First-principles data

## SiO<sub>2</sub>(0001) (α-quartz, 9.7 geminal SiOH/nm²), etch step (*O)2SiF2 + HCl(g) + H2O(g) → (*O)SiClF2 + *OH + H2O(g) (HCl breaking the Si-O back bond, with H2O as the proton's relay), in-plane cell area of 1.44 nm²
transition-state theory on HSE06-D3(BJ)//r2SCAN+rVV10 results
remark: r2SCAN+rVV10 missed its lab check on barriers; a higher saddle may lie on the way; a proton is already shared or passed in the adsorbed state; the products lie above the transition state; the saddle covers only a later part of the step
log10 of the rate constant in s⁻¹ for passage from the adsorbed state through the TS at 25 °C: -17.9
log10 of the rate constant in s⁻¹ for passage from the adsorbed state through the TS at 250 °C: -5.0
log10 of the rate constant in s⁻¹ for passage from the adsorbed state through the TS at 600 °C: 1.9

## β-Si<sub>3</sub>N<sub>4</sub>(0001) with 6.0 × 10¹⁴ NH<sub>2</sub>/cm² and 6.0 × 10¹⁴ NH/cm², etch step (*N)2(*NH)Ti(NH2) + HF(g) + H2O(g) → (*N)2(*NH)TiF + H2O(g) + NH3(g) (HF replacing NH2, with H2O as the proton's relay; Ti in place of the reacting Si atom), in-plane cell area of 1.50 nm²
transition-state theory on RPBE//r2SCAN+rVV10 results
remark: r2SCAN+rVV10 missed its lab check on barriers; a higher saddle may lie on the way; a proton is already shared or passed in the adsorbed state
log10 of the rate constant in s⁻¹ for passage from the adsorbed state through the TS at 25 °C: 10.9
log10 of the rate constant in s⁻¹ for passage from the adsorbed state through the TS at 250 °C: 11.6
log10 of the rate constant in s⁻¹ for passage from the adsorbed state through the TS at 600 °C: 12.0

## uncovered Si(100)-p(2×2) with buckled surface dimers, reaction SiCl3* → SiCl2* + Cl* (further dissociation; following Si2Cl6 → SiCl3* + SiCl3*; the grafted Si is bonded to one Si of the surface; SiCl3 = trichlorosilyl), surface supercell of 1.18 nm²
transition-state theory on HSE06-D3(BJ)//r2SCAN+rVV10 results
remark: not checked against measurements; the path was followed in a higher electronic state
log10(k/s⁻¹) at 100 °C: 2.6
log10(k/s⁻¹) at 200 °C: 4.9
log10(k/s⁻¹) at 300 °C: 6.3
log10(k/s⁻¹) at 400 °C: 7.4

## H-covered Ge(100)-(2×1) at 1 ML (one H per dimer atom), reaction Ge-H* + Si2Cl6 → Ge-Cl* + SiH(SiCl3)Cl2 (ligand's swap with surface hydrogen; SiCl3 = trichlorosilyl), surface supercell of 1.28 nm²
transition-state theory on HSE06-D3(BJ)//r2SCAN+rVV10 results
remark: not checked against measurements
common logarithm of the rate constant in s⁻¹ for the adsorbed reactant to cross the barrier at 300 °C: 0.9
common logarithm of the rate constant in s⁻¹ for the adsorbed reactant to cross the barrier at 400 °C: 2.7

## surface-fluorinated bixbyite In<sub>2</sub>O<sub>3</sub>(111) (F coverage: 3.4 atoms/nm²), ligand transfer F* + Zn(CH3)2 → CH3* + ZnF(CH3), which hands CH3 to a top In atom (originally bonded to 3 O and 3 F), cell area 1.78 nm²
transition-state theory on HSE06-D3(BJ)//r2SCAN+rVV10 results
remark: r2SCAN+rVV10 missed its lab check on barriers; a higher saddle may lie on the way; the barrier may be largely the molecule's release from another site; the products lie above the transition state; the reagent may bind far more strongly at the surface's O
lg(k/s⁻¹) at 150 °C, reactant already adsorbed: -0.9
lg(k/s⁻¹) at 250 °C, reactant already adsorbed: 1.7
lg(k/s⁻¹) at 350 °C, reactant already adsorbed: 3.5

## α-Al<sub>2</sub>O<sub>3</sub>(0001) hydroxylated to 15.3 bridging OH/nm², reaction O-BCl2* + H2O → O-BCl(OH)* + HCl (co-reactant's ligand exchange; following O-H* + BCl3 → O-BCl2* + HCl; the grafted B is bonded to one O of the surface), simulation cell of area 1.37 nm²
transition-state theory on RPBE//r2SCAN+rVV10 results
remark: r2SCAN+rVV10 missed its lab check on barriers; a lower path may exist
lg(k/s⁻¹) for passage over the barrier from the adsorbed state at 300 °C: 6.0

## clean Si(001)-(2×1) apart from the reaction site, reaction GeH3* → GeH2* + H* (decomposition of an adsorbed fragment; the group's H moves to a surface Si atom that is three or more bonds from its site) at the two atoms of one dimer (Si-GeH3 and Ge-H), surface supercell of 2.36 nm²
transition-state theory on HSE06-D3(BJ)//r2SCAN+rVV10 results
remark: r2SCAN+rVV10 missed its lab check on barriers; a bare dimer is flat rather than buckled in some state; a lower path may exist; a spin crossing wasn't calculated; a structure isn't fully relaxed; may be too high, as neighbouring dimers tilt alike at a saddle
log10(k/s⁻¹) at 400 °C: 6.5
log10(k/s⁻¹) at 600 °C: 7.9
log10(k/s⁻¹) at 800 °C: 8.8
log10(k/s⁻¹) at 1000 °C: 9.5

## otherwise H-covered InN(0001), reaction CH3* + H* → CH2* + H2(g) (elimination from an adsorbed fragment; the group's H leaves with the other site's H) at two neighbouring top atoms (In-CH3 and In-H), H on three top atoms in four, 1.30 nm² cell
transition-state theory on ωB97M-V//r2SCAN+rVV10 results
remark: not checked against measurements
log10(k/s⁻¹) at 400 °C: -6.5
log10(k/s⁻¹) at 550 °C: -3.3
log10(k/s⁻¹) at 700 °C: -1.0

## bare HfO<sub>2</sub>(-111) slab of the monoclinic polymorph, reaction TiCl3* → TiCl2* + Cl* (further dissociation; following TiCl4 → TiCl3* + Cl*; the grafted Ti is bonded to two O of the surface), surface supercell of 1.31 nm²
transition-state theory on r2SCAN+rVV10 results
remark: not checked against measurements
log10(k/s⁻¹) at 100 °C: 11.3
log10(k/s⁻¹) at 200 °C: 11.5
log10(k/s⁻¹) at 300 °C: 11.7
log10(k/s⁻¹) at 400 °C: 11.8

## 4H-SiC(0001):H (1 H per top Si), etch step (*C)2Si(OH)2 + H2O(g) + H2O(g) → (*C)Si(OH)3 + *CH + H2O(g) (H2O breaking the Si-C back bond, with a second H2O as the proton's relay; once the site has reacted with 1 H2O), in-plane cell area of 0.98 nm²
transition-state theory on HSE06-D3(BJ)//r2SCAN+rVV10 results
remark: r2SCAN+rVV10 missed its lab check on barriers; a higher saddle may lie on the way; on the hexagonally stacked one of this polytype's two terraces
log10 of the rate constant in s⁻¹ for passage from the adsorbed state through the TS at 25 °C: -37.0
log10 of the rate constant in s⁻¹ for passage from the adsorbed state through the TS at 250 °C: -16.7
log10 of the rate constant in s⁻¹ for passage from the adsorbed state through the TS at 600 °C: -6.0

## otherwise clean 2×2-reconstructed InP(111)A, reaction Cl* + H* → HCl(g) (recombinative desorption) at two bonded surface atoms (In-Cl and P-H), surface supercell of 1.80 nm²
transition-state theory on ωB97M-V//r2SCAN+rVV10 results
remark: r2SCAN+rVV10 missed its lab check on barriers; the products lie above the transition state
log10(k/s⁻¹) at 400 °C: 2.6
log10(k/s⁻¹) at 550 °C: 4.5
log10(k/s⁻¹) at 700 °C: 5.8

## hydroxylated m-ZrO<sub>2</sub>(-111) with 4.5 bridging OH per nm², reaction O-H* + Zr(OtBu)4 → O-Zr(OtBu)3* + tBuOH (first ligand exchange), simulation cell of area 1.33 nm²
transition-state theory on HSE06-D3(BJ)//r2SCAN+rVV10 results
remark: r2SCAN+rVV10 missed its lab check on barriers; the products lie above the transition state
lg(k/s⁻¹) for passage over the barrier from the adsorbed state at 100 °C: 2.6
lg(k/s⁻¹) for passage over the barrier from the adsorbed state at 200 °C: 4.7
lg(k/s⁻¹) for passage over the barrier from the adsorbed state at 300 °C: 6.0
lg(k/s⁻¹) for passage over the barrier from the adsorbed state at 400 °C: 7.0